First-principles data

r2SCAN+rVV10 shifted to the HSE06 gap run on Rb2CsHTe (P4/mmm, #123) finished: n∞ = 1.97, high-frequency dielectric constant = 3.88, 589 nm refractive index = 2.09, long-wavelength refractive-index anisotropy = 0.018, 589 nm birefringence = 0.027, Vd = 10
r²SCAN run on TiScSi2 (Amm2, #38) finished: intensity reflection coefficient at 450 nm = 44 %, intensity reflection coefficient at 550 nm = 47 %, intensity reflection coefficient at 633 nm = 46 %, intensity reflection coefficient at 650 nm = 46 %
r2SCAN+rVV10 shifted to the HSE06 gap run on ErDy2Rb3S6 (C2/m, #12) finished: index of refraction at 589 nm for light polarized perpendicular to the ab-plane = 2.17, refractive index nb at 589 nm = 2.28, refractive index n along [100] at λ = 589 nm = 2.28
HSE06 run on OsKONCl5 (P2_1/m, #11) finished: maximum magnitude of the atomic-sphere moment μ(Os) = 0.45 μB